Simulation summary

## Bi2Hg5Si4F36 in P-3, (0001) surface
HSE06, with the vacuum from r2SCAN+rVV10 results
HSE06 depth of the valence band maximum below the vacuum level: 11.76 eV
electron affinity χ of the lowest-energy surface calculated with HSE06: 7.43 eV

## monoclinic sodium lead mercury chloride (Na2PbHg3Cl12) in C2/m, (001) facet
HSE06, with the vacuum from r2SCAN+rVV10 results
HSE06 depth of the valence band maximum below the vacuum level: 8.43 eV
electron affinity χ of the lowest-energy surface calculated with HSE06: 5.79 eV